Computed values

According to LAK on r²SCAN geometries, a Ga atom (bonded to 4 O; 3.90 Å from the defect) at interstitial H (charge -1; as a hydroxyl; nearest metals Ga at 2.6 Å, Ga at 2.6 Å, Ga at 2.7 Å, Ga at 2.8 Å and Ga at 3.0 Å) in amorphous oxide of In and Ga in the atomic ratio 1:5 (remark: such values missed their lab check; a learned potential made the glass; metals trap two of the electrons, and in HSE06 such forms are almost never as stable as charge +1; includes a lasting rearrangement of the glass; the sign means little, as η is near 1) has a ⁷¹Ga NMR quadrupolar coupling parameter C_Q of 19.4 MHz. At the LAK on r²SCAN geometries level, a Ga atom (bonded to 4 O; 2.88 Å from the defect) at interstitial H (charge -1; as H on metal; nearest metals Ga at 1.6 Å, Zn at 2.1 Å, Ga at 2.3 Å, Ga at 2.9 Å and Ga at 3.1 Å) in amorphous oxide of Ga and Zn in the atomic ratio 2:1 (remark: such values missed their lab check; a learned potential made the glass; usually not the lowest form at this charge; includes a lasting rearrangement of the glass) shows a ⁷¹Ga NMR quadrupolar coupling parameter C_Q of 17.9 MHz. According to LAK on r²SCAN geometries, a Ga atom (bonded to 4 O at 1.83 to 1.87 Å) (the highest in coupling of 3 such) in amorphous oxide of Ga and Zn in the atomic ratio 5:1 (quenched structure 7, no defects) (remark: such values missed their lab check; a learned potential made the glass) has a ⁷¹Ga NMR quadrupolar coupling parameter C_Q of 6.7 MHz.